Calculated properties

Crystal  Symmetry  Functional  Mean atomic volume [Å³/atom]
MoWSi2C4  P3m1  PET-OMAD-S (machine-learned potential)  11.5
BiSbSe2Te  R-3m  PET-OMat-S+D3(BJ) (machine-learned potential)  29.2